Calculations on the etch step (*O)SiF3 + CHF3(g) → *OCHF2 + SiF4(g) (CHF3 breaking the last Si-O back bond; once the site has reacted with 2 HF) on a-SiO₂ with 4.1 F atoms/nm² (initial coordination shell of the reacting Si: 3 F at 1.56, 1.57 and 1.57 Å plus 1 O at 1.60 Å, scissile bond 1.60 Å, supercell area 1.45 nm²) with HSE06-D3(BJ)//r2SCAN+rVV10 (remark: r2SCAN+rVV10 missed its lab check on barriers; a lower path may exist; one patch of a glass that a learned potential made; one site of one small amorphous model; the surface is metastable, as it has a lower form) yield an activation barrier (from the adsorbed state) of 3.33 eV, a transition-state energy (relative to the separated reactants) of 3.08 eV, a reverse barrier (from the adsorbed products) of 3.20 eV and an overall barrier (largest rise from any state to a later one, desorption included) of 3.33 eV.
Calculations on the etch step I(g) → I (on its neighbour Si), with the surface's Si-Si (the named bond) parted, and Si-H formed (the first reaction of I• near the Si-Si dimer bond of (*Si)2(*SiH)SiI) on Si(100) 2×1 with both atoms of every dimer bearing one H (1.18 nm^2 surface supercell) with rev-vdW-DF2//r2SCAN+rVV10 (remark: r2SCAN+rVV10 missed its lab check on barriers; a barrierless path may exist; another bond may react more easily; semilocal DFT tends to lower or remove radicals' barriers; the etchant has already bound at the start; the saddle may be that of another motion) yield an activation barrier (from the adsorbed state) of 0.08 eV and an overall barrier (largest rise from any state to a later one) of 0.08 eV.
With r2SCAN+rVV10, we obtain for the reaction Ge-H* + TiCl4 → Ge-TiCl3* + HCl (ligand exchange on a hydrogen-ended surface) on H-terminated Ge(111) with one H per top-layer Ge atom (periodic surface cell, 1.25 nm²) (remark: not checked against measurements) an activation barrier (from the adsorbed state) of 1.63 eV, a transition-state energy (relative to the separated reactants) of 1.32 eV, a reverse barrier (from the adsorbed products) of 0.62 eV and an overall barrier (largest rise from any state to a later one, desorption included) of 1.63 eV.
Calculations on the reaction N-H* + ZnMe2 → N-ZnMe* + CH4 (first ligand exchange) on (0001) surface of β-Si₃N₄ covered with NH₂ (6.0 nm⁻²) and NH (6.0 nm⁻²) (slab area 1.50 nm² per cell) with HSE06-D3(BJ)//r2SCAN+rVV10 (remark: r2SCAN+rVV10 missed its lab check on barriers) yield an activation barrier (from the adsorbed state) of 1.36 eV, a transition-state energy (relative to the separated reactants) of 0.73 eV, a reverse barrier (from the adsorbed products) of 1.71 eV and an overall barrier (largest rise from any state to a later one, desorption included) of 1.36 eV.